Calculated properties

* diffusion of the Co self-interstitial along the coincidence interface of B20 CoSi(001) with two sheets of graphene, coincidence lattice of 4:15 surface meshes, azimuthal rotation 15°, graphene strained by 0.8% and -3%: rev-vdW-DF2 (remark: the same calculation in r2SCAN missed its lab check; an idealized interface; not relaxed in its magnetic state; the interface was relaxed in a higher electronic state) segregation energy referenced to the identical defect in bulk CoSi (negative values favor segregation) -3.89 eV